Computed values

formula & symmetry & case & experimental value & functional & result \\
\hline
cubic Zr$_8$Sc$_{19}$N$_{26}$ & Fm$\bar{3}$m & - & - & r2SCAN & calculated density 5.17 g/cm³; decomposition energy (negative if stable) 11 meV/atom; E$_{coh}$ 6.76 eV/atom; total DOS at the Fermi energy 0.21 per eV per atom \\
triclinic Ta$_3$Li$_5$O$_{10}$ & P$\bar{1}$ & - & - & r2SCAN & calculated lowest direct bandgap 4.48 eV \\
orthorhombic manganese aluminum germanide & Imm2 & - & MnAlGe (Cu2Sb type, P4/nmm): saturation moment per atom = 0.567 μB & r2SCAN & magnetic moment per atom 0.00 Bohr magnetons per atom \\
triclinic ordered LiW$_2$O$_4$I$_{1.5}$Br$_{3.5}$ & P$\bar{1}$ & temperature: 300 & - & r²SCAN+rVV10 & highest principal lattice thermal conductivity (LTC) at 300 K from an r2SCAN phonon BTE calculation 4.04 W m-1 K-1; r2SCAN-BTE orientationally averaged lattice thermal conductivity at 300 K in the isotopically pure limit 2.27 W m-1 K-1; Γ$_{4ph}$/Γ$_{total}$ of heat-carrying phonons at 300 K (r2SCAN, BTE) 19.0 %; cutoff MFP giving half of the total lattice thermal conductivity at 300 K by the BTE with the r2SCAN meta-GGA 5.8 nm \\
orthorhombic SnZrO$_4$ & Pmmm & - & - & r2SCAN & calculated density 6.06 g/cm³; decomposition energy (negative if stable) 40 meV/atom; E$_{coh}$ 6.15 eV/atom \\
tetragonal BiBaCs & P4/nmm & (102)-oriented surface & - & r2SCAN & surface formation energy 0.26 J/m^2 \\
tetragonal magnesium germanium nitride & I$\bar{4}$2d & temperature: 300, grain: 20 & - & Boltzmann equation in the hybrid HSE06 & mean phonon thermal conductivity at 300 K from Boltzmann transport with the HSE06 hybrid functional 68.85 W m-1 K-1; lowest directional lattice thermal conductivity at 300 K from the Boltzmann transport equation with HSE06 67.03 W m-1 K-1; ratio of κ$_L$ along the most conductive direction to that along the least conductive at 300 K (Boltzmann transport, HSE06) 1.08; mean frequency-normalised phonon linewidth at 300 K from HSE06 Boltzmann transport 0.37 %; κ$_C$/(κ$_P$ + κ$_C$) at 300 K (phonon BTE, HSE06) 0.57 %; HSE06 mean lattice thermal conductivity κ$_{lat}$ at 300 K including boundary scattering in 20 nm grains 12.3 W m-1 K-1 \\
tetragonal Cd$_3$HgGeTe$_6$ & P$\bar{4}$2$_1$m & - & - & HSE06 & calculated bandgap 1.44 eV \\